At the DFT-r2SCAN level, BeCu7Sc4(01-12) (No. 164) shows a work function of 3.27 eV.